Na₂SrPbCl₆ (R3) was studied in LDA (VWN), where its calculated direct gap Eg,dir equals 4.135 eV.